First-principles data

| formula | symmetry | case | method | remark | result |
|---|---|---|---|---|---|
| clean Ru(0001) | - | reaction HfI4 → HfI3* + I* at a full inhibitor layer of aniline (bound by aniline → C6H6N* + ½ H2; 1.9 per nm²), surface cell area 1.57 nm² | optB88-vdW//r2SCAN+rVV10 | not checked against measurements; an unconfirmed saddle; the inhibitors move aside, over an unknown barrier | ETS − E(separated reactants) -3.63 eV; increase in TS energy caused by the inhibitor, relative to the uninhibited surface, each at its best site 1.00 eV |
| CHOH(a) → COH(a) + H(a) on the Al-terminated (001) face of θ-CuAl₂ | - | - | optB88-vdW//rev-vdW-DF2 | the same calculation in rev-vdW-DF2 missed its lab check | activation barrier relative to the adsorbed reactant 1.75 eV |
| InGaZnO4 | P2/m | interstitial O next to interstitial O, with its cations ordered, in its lowest form at each charge | HSE06 | the pair may not be bound; not checked against measurements | relaxation volume ΔV_rel of the 0 charge state 19.2 Å³; slope of the defect formation energy versus biaxial strain in the (001) plane (tensile positive) for charge state 0 -286 meV/%; dE_f/dε (uniaxial stress ∥ [100], tensile ε > 0, q = 0) -58 meV/% |
| N vacancy near the interface of SiO₂ on polar GaN surfaces | - | GaN (0001̄) N-face against SiO₂, interface 2, 5.9 Å into GaN, site bonded to 4 Ga | r²SCAN | one site in one model; the same calculation in HSE06 missed its lab check | U_eff (q = +1) 2.48 eV; U_eff (q = 0) 0.16 eV |
| oxidation of the Ge-Si bond in the SiGe cluster model Ge(OH)₃-SiH₃ by aqueous peracetic acid | - | microsolvated by 3 additional H2O, c(etchant) = 1 mol/L, oxidation in multiple steps | LC-ωPBE-D3(BJ)/SMD//B3LYP-D4 | this method missed its lab check; the change with temperature is unreliable; ωB97M-V's barriers for Ge and SiGe are far above those from measured etch rates | log10 of the per-bond transition state theory rate in s⁻¹ at 80 °C in 1 M etchant -1.3 |
| gas-phase dissociation Ru(PhEt)(dmbd)⁺ → Ru(PhEt) + dmbd⁺ | - | PhEt: ethylbenzene, dmbd: 2,3-dimethylbutadiene | ωB97M-V//ωB97X-D3(BJ) | not checked against measurements; the double hybrid and the other functionals disagree | reaction energy for dissociation at 0 K 5.91 eV |
| Al-doped, O-deficient Pca2_1 ZrO₂ with Al on 6.25% of cation sites and O vacancies on 1.56% (charge-compensating) plus 1.56% (uncompensated) of the O sites | - | zero stress, one Zr₃₀Al₂O₆₂ special quasirandom structure (SQS) | LDA | not checked against measurements; uncertain, as one strain is very soft | B_VRH 215 GPa; isotropic aggregate shear modulus, (GV + GR)/2 94 GPa |
| NH adsorbed on Si/Ti-terminated C54-TiSi2(131) (axes a < b < c) | - | - | optB88-vdW//rev-vdW-DF2 | the same calculation in rev-vdW-DF2 missed its lab check | formation energy relative to NH₃(g) and H₂(g) -1.33 eV |